According to PBE0-D3(BJ), gaseous Co(thd)2 (thd: 2,2,6,6-tetramethyl-3,5-heptanedionato) has an energy of the doublet relative to the quartet of 45.5 kJ/mol. At the ωB97M(2)//PBE0-D3(BJ) level, gaseous Co(iPr-amd)2 (iPr-amd: N,N'-diisopropylacetamidinate) shows an energy of the doublet relative to the quartet of 22.9 kJ/mol. At the r2SCAN-D4//PBE0-D3(BJ) level, gaseous Co(tfac)2 (tfac: trifluoroacetylacetonato) shows an energy of the doublet relative to the quartet of 17.3 kJ/mol. At the r2SCAN-D4//ωB97X-D3(BJ) level, gaseous Co(OSi(OH)3)Cp shows an energy of the doublet relative to the quartet of -0.1 kJ/mol.